First-principles data

Si, Tc interstitial, charge -1, spin 1, about Td symmetry, nucleus: Si with 4 Si at 2.36 Å, 6.08 Å from the atom with the most spin, mean of 24 alike / HSE (remark: sensitive to the k-mesh; the isotropic part lacks core polarization) / ²⁹Si isotropic hyperfine coupling constant -2.20 MHz / ²⁹Si anisotropic hyperfine parameter b (with A∥ = a + 2b) -0.27 MHz
3C-SiC (F-43m), B on C's site, 3C polytype, charge 0, spin 1/2, about C1 symmetry, nucleus: Si with 3 C at 1.89 to 1.90 Å and 1 B at 1.92 Å, 1.92 Å from the atom with the most spin / PBEsol on HSE06 geometries (remark: the isotropic part lacks core polarization) / ²⁹Si isotropic hyperfine coupling constant 13.4 MHz / ²⁹Si anisotropic hyperfine parameter b (with A∥ = a + 2b) 0.10 MHz
low quartz (SiO₂), substitutional Zn on the Si site, charge -1, spin 1/2, about C2 symmetry, nucleus: Si with 4 O at 1.59 to 1.63 Å, 1.59 Å from the atom with the most spin, mean of 2 alike / HSE (remark: the isotropic part lacks core polarization) / ²⁹Si isotropic hyperfine coupling constant 8.13 MHz / ²⁹Si anisotropic hyperfine parameter b (with A∥ = a + 2b) -0.73 MHz
β-Si₃N₄, substitutional Ti on the Si site paired with a missing N atom, charge -2, spin 1/2, on the N site with 3 Si at a mean 1.74 Å, about Cs symmetry, nucleus: Si with 4 N at 1.67 to 1.75 Å, 2.99 Å from the atom with the most spin, mean of 2 alike / DD-PBE0 on HSE06 geometries (remark: the isotropic part lacks core polarization) / ²⁹Si isotropic hyperfine coupling constant -12.6 MHz / ²⁹Si anisotropic hyperfine parameter b (with A∥ = a + 2b) -0.71 MHz
sinoite (Si₂N₂O), substitutional F on the O site paired with a missing N atom, charge +1, spin 1/2, about C1 symmetry, nucleus: Si with 1 O at 1.60 Å and 2 N at 1.70 to 1.73 Å, 3.2 Å from the atom with the most spin / HSE (remark: this charge is never the stable one; the isotropic part lacks core polarization) / ²⁹Si isotropic hyperfine coupling constant -353 MHz / ²⁹Si anisotropic hyperfine parameter b (with A∥ = a + 2b) -28.6 MHz